formula & case & theory & remark & ΔE$_{seg}$, most stable site, referenced to the like site in bulk TiSi$_{2}$ (negative for binding) [eV] \\
\hline
Al substituting for Ti at the (011) twin boundary in C54 TiSi2 & 0.88 solute atoms per nm², with a the shortest axis and c the longest & DFT (PBEsol) & not checked against measurements & -0.53 \\